Calculated properties

When Hf2Sn3S9Se (Cm, monoclinic) is calculated with rev-vdW-DF2, the atomic volume is 23.1 Å³ per atom.